Computed values

vdW-DF2 predicts that atomic S adsorbed on bare NiAl(110) (coverage 1.08 per nm²) has a shortest S-Ni bond length between adsorbate and surface of 2.35 angstrom.